4H-silicon carbide, C$_{i}$-S$_{C}$ pair, 4H polytype, charge +1, C1 symmetry by HSE06 at r2SCAN's lattice -> length of the defect's C-C bond 1.415 angstrom